amorphous InGaZnO4 with a low mass density of 5.24 g cm⁻³, 24 Zn atoms, pristine, quenched model 2 | r2SCAN (remark: not checked against measurements; a learned potential made the glass) | mean initial-state Zn 1s binding-energy shift (of the 17 bonded to 4 O, relative to the mean of all) 0.07 eV | mean initial-state Zn 1s binding-energy shift (of the 7 bonded to 5 O, relative to the mean of all) -0.18 eV
amorphous In-Ga-Zn-O (In:Ga:Zn = 2:1:2), 28 Zn atoms, pristine, quenched model 2 | r2SCAN (remark: not checked against measurements; a learned potential made the glass) | mean initial-state Zn 1s binding-energy shift (of the 22 bonded to 4 O, relative to the mean of all) 0.05 eV | mean initial-state Zn 1s binding-energy shift (of the 6 bonded to 5 O, relative to the mean of all) -0.17 eV